Computed values

Within r²SCAN+rVV10, Fd-3m HfW2(100) with a Fm-3m HfC(100) overlayer is found to have a work of separation (WoS) of 3.90 J m-2, a closest atomic contact across the interface of 2.01 Å and a Φ(HfC) − Φ(HfW2) of 0.0728 eV.
Within DFT-r2SCAN, the Ni3Pb/amorphous SiO2 interface (remark: a learned potential made the glass) is found to have an effective metal work function of 4.12 eV, a workfunction of the detached gate metal of 4.07 eV and a rigid work of separation of 0.062 J m-2.
Fm-3m NaBr(100) deposited on R-3m RbTmO2(0001) was studied in r²SCAN+rVV10 with HSE06 band edges (remark: 4f levels left out), where its valence band offset ΔEv (positive if lower in RbTmO2) equals -4.52 eV and its conduction band offset ΔEc (positive if lower in RbTmO2) equals -4.30 eV.
Within r²SCAN+rVV10, ZrO2(100) (polar orthorhombic hafnia structure) with a Ga(010) overlayer is found to have an equilibrium interface separation deq of 1.69 Å.